1. MgAg₆In (No. 123): r²SCAN main component V_zz of the EFG tensor at Mg -0.45 ×10²¹ V/m², (V_xx − V_yy)/V_zz at the Mg site 0.00, Mg quadrupolar coupling constant C_Q (absolute value) 2.14 MHz, frequency of the uppermost Mg NQR line 0.643 MHz, main component V_zz of the EFG tensor at In 2.56 ×10²¹ V/m², (V_xx − V_yy)/V_zz at the In site 0.00
2. Na₃CuCl₆ (No. 166): r²SCAN+rVV10 energy separation to the next valence band of the same spin 0.07 eV